Calculated properties

Within vdW-DF-cx, BiSbSeTe2 [R3m] is found to have a computed widest band gap in the vicinity of the Fermi level of 0.226 eV and a computed energy separation between the highest filled and lowest empty states of 0.226 eV.

Within GGA-PBE, Mg substituting for Ga (site 1 of 3) in Ga3Al2Sb5 [Cm] (11.1% Mg) is found to have a computed widest band gap in the vicinity of the Fermi level of 0.355 eV and a computed energy separation between the highest filled and lowest empty states of 0.000 eV. In experiments on Al0.4Ga0.6Sb (alloy, F-43m), the band gap is 1.16 eV (300 K, cast ingot, p-type 8.6e17 to 2.8e18 cm-3, optical).